First-principles data

lithium osmium fluoride Li<sub>2</sub>OsF<sub>5</sub> (I422) by r2SCAN -> high-frequency dielectric constant ε<sub>∞</sub> (r2SCAN) 2.21
ScAl(OH)<sub>6</sub> (R3) by r2SCAN -> high-frequency dielectric constant ε<sub>∞</sub> (r2SCAN) 2.92